DFT results

[GGA-PBEsol] L12 Pt3In in Pm-3m, Ga_In, 1 out of 8: a-axis length = 3.976 Å, mean dopant-site bond length (CN = 12) = 2.773 Å, relative variation of the volume per atom = -0.896 %
[GGA-PBEsol] PdNi2 in C2/c: a-axis length = 4.448 Å, cell length b = 7.667 Å, unit-cell parameter c = 4.454 Å, density = 10.41 g/cm^3, mean NN distance = 2.510 Å, conventional unit cell angle β = 109.9 °
[GGA-PBEsol] PtAuZn2Ge2 in R3m, Al substituting for Ge (next to 1 Au, 3 Pt and 6 Zn), 1 in 8: a-axis length = 4.202 Å, unit-cell parameter c = 20.98 Å, mean dopant-site bond length (CN = 10) = 2.801 Å, relative variation of the volume per atom = -0.469 %
[r²SCAN] Au: a-axis length = 4.146 Å, density = 18.36 g/cm^3, mean NN distance = 2.931 Å, shortest interatomic distance = 2.931 Å [experiment: a = 4.07 Å (fcc, 298 K), density 19.32 g/cm³ (ccp, 293 K)]
[GGA-PBE] RuCoSi2, (100) slab, thickness ≈ 9 Å: a-axis length = 4.610 Å, cell length b = 4.612 Å, mean NN distance = 2.317 Å, z_max − z_min of the atomic positions = 8.009 Å
[GGA-PBEsol] ZnNiTe2 in P-3m1: a-axis length = 4.218 Å, unit-cell parameter c = 5.208 Å, density = 7.847 g/cm^3, mean NN distance = 2.656 Å, shortest interatomic distance = 2.604 Å
[r²SCAN] AgCuIn4 in I422: a-axis length = 6.834 Å, unit-cell parameter c = 5.380 Å
[GGA-PBE] MgCd3HgTe5 in Imm2: a-axis length = 4.682 Å, cell length b = 4.682 Å, unit-cell parameter c = 32.84 Å